Computed values

Q: What does r2SCAN give for Ta2Ni2Sn (Cmmm, no. 65)?
A: The volumetric mass density is 12.88 g/cm³, the avg. NN distance rNN is 2.515 Å, the unit cell dimension a is 4.132 Å, the unit-cell edge length b is 12.69 Å, the unit cell dimension c is 2.941 Å and the average distance from the Ta site to its 6 nearest neighbors is 2.644 Å.

Task: estimate the LDA result for Ga4AlP4As (I-4m2).
Answer: calculated Eg^dir 1.289 eV